DFT results

MoSeTe [P-6m2] was studied in revTPSS, where its computed direct band gap equals 0.520 eV.

monoclinic GeSi2N4 [Pm] (uniaxial [010] strain of -1%) was studied in PET-OMAD-S (machine-learned potential), where its strain energy equals 1.495 meV/atom and its σ (uniaxial, tension positive) equals -4.291 GPa.

cubic ordered Na0.75Li0.25I [P-43m] was studied in DFT (PBEsol), where its conduction-band effective mass equals 0.35 m0.

Within DFT (PBEsol), orthorhombic ordered Mg0.5Zn0.5O [Pmc2_1] is found to have a volume of 12 A^3/atom.

layered α-lithium aluminum oxide ((0001)-plane biaxial strain: +1.2%) was studied in DFT (PBE), where its computed direct band gap equals 5.986 eV.

cubic ordered Sn0.375Si0.125Ge0.5 [P-43m] ((001)-plane biaxial strain: -0.8%) was studied in PET-MAD-S 1.6 (machine-learned potential), where its volume equals 27 A^3/atom.

monoclinic VPtTe4 [P2/m] ((100)-plane biaxial strain: +3%) was studied in DFT-LDA, where its DOS within ~0.2 eV of EF equals 0.755 states/eV per atom, its spin polarisation of the electronic states near the Fermi level equals 52.48 % and its maximum atom-resolved spin moment equals 1.530 μ_B.

Within PET-OMat-S (machine-learned potential), Hf2Zr3Ga [P-6m2] is found to have a formation energy per atom of -0.1 eV per atom.

Within DFT (PBE), orthorhombic titanium trialuminide (TiAl3) [Pmm2] is found to have a volume of 16 A^3/atom.

sudburyite (PdSb) [P63/mmc] (started as P63/mmc) was studied in SCAN (remark: doubtful: it includes the strain energy of another functional's geometry), where its formation energy per atom equals -0.5 eV per atom.

MgHfAs2 [I-42d] was studied in DFT (PBE), where its conduction-band effective mass equals 0.86 m0.

rhombohedral BiIn2GaO6 [R3] was studied in MACE-MPA-0 (machine-learned potential) (remark: without LO-TO splitting), where its highest optical phonon frequency at Γ equals 574 1/cm.

tetragonal Ca2AsH [P4/mmm] was studied in DFT (PBE) (remark: without LO-TO splitting), where its highest optical phonon frequency at Γ equals 794 1/cm.

Within optB86b-vdW, cubic tungsten diphosphide (WP2) [Pa-3] (remark: doubtful: it includes the strain energy of another functional's geometry) is found to have a formation energy per atom of 0.4 eV per atom.

rhombohedral ordered InSe0.5S0.5 [R3m] (2 GPa) was studied in PBE+D3(BJ) (remark: without LO-TO splitting), where its highest optical phonon frequency at Γ equals 273 1/cm.

Within r2SCAN meta-GGA, monoclinic Mg3Zn3Al4N8 [C2] (uniaxial [010] strain of +1.5%) is found to have a conduction-band effective mass of 0.24 m0.

rhombohedral CdZnSn2O6 [R3] was studied in DFT-LDA, where its conduction-band effective mass equals 0.19 m0.

Within DFT (PBE), cubic KSrHfBiO6 [F-43m] ((111)-plane biaxial strain: -0.75%) (remark: doubtful) is found to have a computed direct band gap of 1.375 eV.

Within DFT (PBE), bütschliite K2CaC2O6 is found to have a conduction-band effective mass of 0.67 m0.

Within r2SCAN meta-GGA, trigonal AuCuSn2 [P3m1] (uniaxial [0001] strain of -2%) is found to have an average transverse strain of 0.552 %.

Within DFT-LDA, tetragonal ordered W0.5Mo0.5O3 [P4mm] (4.5 GPa) (remark: doubtful: the gap is so narrow that the bands may be crossed or inverted) is found to have a computed energy band gap of 0.1 eV.

An ultrathin sheet of ordered MoS1.5Se0.5 (+1.5% uniaxial strain along the shortest lattice vector, other dimensions fixed) was studied in SCAN (remark: doubtful), where its CBM depth below vacuum equals 4.3 eV.

Within DFT (PBEsol), tetragonal Ag2GaAlS4 [I-4] ((001)-plane biaxial strain: +0.8%) is found to have a strain energy of 0.545 meV/atom and an average in-plane normal stress (+ tensile, − compressive) of 0.521 GPa.

Within HSE06@PBE, Nowotny–Juza lithium zinc phosphide ((001)-plane biaxial strain: -2%) is found to have a computed direct band gap of 2.523 eV.